DFT results

| formula | symmetry | system | theory | remark | result | experiment |
|---|---|---|---|---|---|---|
| FeSi | P6/mmm | keeping the FeGe lattice | TM | - | net moment 0.7 μB/atom | unstrained FeSi (phase not stated): saturation moment per atom = 0.1 μB (5 K, disordered alloy, per Fe atom, magnetisation measurements) |
| TiGe2O6 | P-31m | - | r2SCAN+D3(BJ) | - | hole mass (harmonic mean over directions) 1.064 m_e | - |
| Hg3Zn3Se4Te2 | Cm | at 1.5 GPa | B1WC | - | calculated smallest direct gap 0.746 eV | - |
| Co4Si | I4/m | -1.5% uniaxial strain along [001], other dimensions held | DFT-r2SCAN | - | net moment 1.3 μB/atom | - |
| HfTi2Zn3 | P4/mmm | - | DFT-PBEsol | - | shear modulus (Hill average) 51.79 GPa; Young's modulus (Hill average) 136.7 GPa; elastic constant C11 151.4 GPa; elastic constant C12 113.3 GPa; elastic constant C13 114.6 GPa; elastic constant C33 152.3 GPa | - |
| RbGaAsH | P3m1 | - | DFT-PBEsol | doubtful | hole mass (harmonic mean over directions) 0.142 m_e | - |
| Y4LiZn | P4/mmm | - | DFT-r2SCAN | - | energy of formation -0.1 eV/atom | - |
| TaMoCo2 | Cmmm | - | DFT (LDA) | - | density of states within about 0.2 eV of the Fermi level 0.902 states/eV per atom; mean Fermi velocity 4.118 10⁵ m/s | - |